Simulation summary

the gas-phase protolysis SiH3N(CH3)2 + N2H4 → SiH3NHNH2 + HN(CH3)2 was studied in CCSD(T)//ωB97X-D3(BJ) (remark: the same calculation in ωB97M-V missed its lab check on activation energies), where its activation enthalpy at 298 K (from separated reactants, singlet path) equals 94.3 kJ/mol. Within r2SCAN-D4/SMD//B3LYP-D4, SiF3–CH3 + H3O⁺(aq) (Si–C acid hydrolysis, low-k OSG cluster model) (1 further explicit water, etchant at 1 mol/L, an alternative to the lowest path found, direct path with no adduct) (remark: this method missed its lab check; a structure keeps a stray imaginary mode; with so few waters the separated reactants lie too high, so the etchant seems too reactive) is found to have a Gibbs energy barrier at 25 °C (largest rise from the reactants or any minimum reached first) of 192.4 kJ/mol. Within r2SCAN+rVV10, rutile-type TiO2 with 4 Te substituted for Ti per 8 formula units (one quasi-random supercell, fully relaxed lattice, P1 symmetry, parent rutile axes a ≤ b) (remark: not checked against measurements; functionals give different forms of the rutile cell; undoped rutile TiO2 comes out much too soft; includes local shifts around the defects) is found to have a mean polar displacement of Ti along a of 0.107 Å, a mean polar displacement of Ti along b of 0.134 Å and a mean polar displacement of Ti along c of 0.197 Å. Within HSE06, undoped tetragonal Hf0.75Zr0.25O2 (P42/nmc) with charge-uncompensated vacancies on 3.12% of O sites (fully relaxed Hf24Zr8O62 supercell, one special quasi-random structure) (remark: not checked against measurements) is found to have a calculated band gap (counting any defect levels) of 1.75 eV.